Computed values

We ran transition-state theory on optB88-vdW//r2SCAN+rVV10 on the reaction O-H* + MoF6 → O-MoF5* + HF at a full inhibitor layer of acetic acid (bound by AcOH + OH* → C2H3O2* + H2O; 5.4 per nm²), less one molecule per cell, on amorphous Al2O3 with 7.2 OH per nm² (1.11 nm² cell, gas at 10 Pa) (remark: not checked against measurements; one patch of a glass that a learned potential made; the reference layer relaxed to a lower form; the slab has a lower form; with estimated vibrations) and found that its log10(net TOF / s⁻¹) at 250 °C, without competing reactions is -12.3, its log10(net TOF / s⁻¹) at 400 °C, without competing reactions is -9.8 and its log10(net TOF / s⁻¹) at 550 °C, without competing reactions is -8.2.
When the reaction MoCl5 → MoCl5* (between the inhibitors) at a full inhibitor layer of butanal (bound by butanal → C4H7O* + ½ H2; 5.9 per nm²) on bare Mo(110) (1.54 nm² cell, gas at 10 Pa) is calculated with transition-state theory on rev-vdW-DF2//r2SCAN+rVV10 (remark: not checked against measurements; each molecule is taken to wait as the bound ion; from a constrained structure, not a true saddle; the adsorbed precursor is ionized, so this holds only at about one per cell; the inhibitors move aside, over an unknown barrier; the product can fall back, so it assumes a further step that takes 1 s; the top may be a constrained point on the way into the layer; with estimated vibrations), the log10(net TOF / s⁻¹) at 250 °C, without competing reactions is -2.4, the log10(net TOF / s⁻¹) at 400 °C, without competing reactions is -5.0 and the log10(net TOF / s⁻¹) at 550 °C, without competing reactions is -6.6.